DFT results

formula  symmetry  system  method  remark  result  experimental value
TiSSe  Pnma  -  r²SCAN  -  volume 22 Å³/atom  -
KSrAs  F-43m  -  TASK  -  calculated smallest direct gap 2.709 eV  -
In₆P₃Sb₂As  C2/m  -  HSE06  -  volume 23 Å³/atom  -
Al₄P₂AsSb  Amm2  +0.75% biaxial strain in the (001) plane  r²SCAN  -  energy relative to the unstrained cell 0.956 meV/atom; mean in-plane stress, positive in tension 0.878 GPa  -
HfZrAl  Pm  -  PET-OMat-S (machine-learned potential)  -  volume 21 Å³/atom  -
ScZrSnC  P6₃mc  -  MACE-MPA-0 (machine-learned potential)  -  volume 18 Å³/atom  -
CdGa₂Se₄  P4̄2m  on the lattice of ZnGa2Se4  GW (G₀W₀@r2SCAN)  -  calculated band gap 2.5 eV  unstrained CdGa2Se4 (defect chalcopyrite, I-4): band gap = 2.43 eV (298 K)
MgScCu₄  F4̄3m  -1% uniaxial strain along [111]  SevenNet-l3i5 (machine-learned potential)  -  energy relative to the unstrained cell 0.543 meV/atom; uniaxial stress, positive in tension -1.186 GPa  -
zinc-blende AlP  F-43m  +2.4% uniaxial strain along [111]  r2SCAN+D3(BJ)-ATM  without LO-TO splitting  top optical phonon 440 cm-1  unstrained AlP (F-43m): zone-centre TO phonon = 54.6 meV (300 K)
HfZrO  P3m1  -  SCAN+rVV10  -  energy of formation -2.0 eV/atom  -
Ba6Sr2MgCa3  Imm2  +1.5% uniaxial strain along [100], other dimensions held  r²SCAN  -  energy relative to the unstrained cell 0.807 meV/atom; uniaxial stress, positive in tension 0.330 GPa  -
Mg4Bi6O13  Amm2  -  PBEsol  -  lowest optical phonon at the zone centre (negative if imaginary) 29.88 cm⁻¹; mean electronic relative permittivity 5.472; long-wavelength refractive index (mean over directions) 2.339  -
BaS₂O₆  R3  -  HSE06+D3(BJ)  -  mean electron mass 0.81 m_e  -
Ni5SnSb  P4/mmm  on the lattice of Pt5SnSb  HSE06  -  density of states within about 0.2 eV of the Fermi level 0.502 states/eV per atom  -
Cu3Rh4Ge2  P-3m1  -  PBEsol  -  elastic constant C33 312.8 GPa; elastic constant C44 70.40 GPa; Poisson's ratio (Hill average) 0.348; longitudinal speed of sound in a polycrystal 5.405 km/s; transverse speed of sound in a polycrystal 2.609 km/s; elastic Debye temperature 372.7 K  -
TiTe₂Se  P2₁/m  -  r²SCAN  -  density of states within about 0.4 eV of the Fermi level 0.262 states/eV per atom  -